First-principles data

When Mo$_{3}$Mg [Pm$\bar{3}$n] is calculated with r²SCAN, the Poisson's ratio (Hill) is 0.318, the longitudinal wave speed c$_{L}$ in a polycrystal is 6.137 km s⁻¹, the aggregate shear-wave velocity V$_{S}$ is 3.170 km s⁻¹ and the Debye temperature Θ$_{D}$ from the average sound velocity is 421.4 K.

When ZrSi$_{3}$C$_{4}$ [Amm2] is calculated with LDA, the directionally averaged hole effective mass (harmonic mean) is 1.284 m_0.

When Ru$_{3}$Si [Fm$\bar{3}$m] is calculated with MACE-MPA-0 (machine-learned potential) (remark: doubtful: the cell is unstable against strain in DFT), the C$_{11}$ is 241.5 GPa, the C$_{12}$ is 303.1 GPa and the C$_{44}$ is 62.09 GPa.

We ran rVV10 on NbS$_{2}$ (niobium disulphide) [R$\bar{3}$m] (+2.4% equibiaxial strain in (0001)) and found that its mean density of states in a window of roughly ±0.2 eV centred on E$_{F}$ is 0.742 states/eV per atom, its mean carrier speed at the Fermi energy is 3.761 10⁵ m/s, its E(ε) − E(0) is 11.93 meV/atom and its average in-plane stress (tensile positive) is 3.709 GPa.

When Ba$_{4}$SnCl$_{10}$ [I4/m] is calculated with PET-MAD-S 1.6 (machine-learned potential), the B$_{0}$ is 34 GPa.

We ran PBEsol on Li2MnGeSe4 [I-42m] (spins 120° spiral) and found that its largest single-site spin moment (m$_{max}$) is 4.038 Bohr magnetons and its energy relative to the ferromagnetically initialized state is -17.59 meV per Mn atom.

We ran optB88-vdW on InSeI (indium selenoiodide) [P3m1] (in the unit cell of InSeBr) and found that its effective mass of electrons is 0.30 m_0.

When Sr2AsBr [R-3m] is calculated with HSE06, the volume is 33.5 Å^3/atom.

When MnPdPtO$_{6}$ [P$\bar{3}$1c] is calculated with rev-vdW-DF2, the largest single-site spin moment (m$_{max}$) is 2.742 Bohr magnetons and the energy per atom referenced to the P312 atomic arrangement is -0.272 meV/atom.

When HfTiN2H2 [P4mm] is calculated with MACE-MPA-0 (machine-learned potential), the E$_{f}$ is -0.90 eV atom⁻¹.

We ran r²SCAN on Ti$_{3}$Co$_{3}$NiPtAl$_{2}$ [Cm] (-2.4% uniaxial strain parallel to [010]) and found that its longest Pt bond length in the first coordination shell is 3.214 Å and its average lateral strain is 0.797 %.

When Y$_{6}$ScInN$_{8}$ [P2/m] (+0.8% uniaxial strain parallel to [100]) is calculated with r²SCAN, the calculated E$_{g}$ is 0.90 eV.

We ran r²SCAN on Mn3Pt [P-4m2] (+3% biaxial strain in the (100) plane) and found that its net spin moment is 0.00 μB per atom.

When Pt$_{2}$In [I4/mmm] (under 15 GPa pressure) is calculated with sX-LDA, the mean density of states in a window of roughly ±0.2 eV centred on E$_{F}$ is 0.284 states/eV per atom and the mean carrier speed at the Fermi energy is 10.14 10⁵ m/s.

We ran evGW0@r2SCAN on MgCdZnSe3 [P63mc] (at 6 GPa) and found that its calculated E$_{g}$ is 2.71 eV.

When CdHfN$_{2}$ [P3m1] is calculated with SCAN+rVV10, the volume is 13.4 Å^3/atom.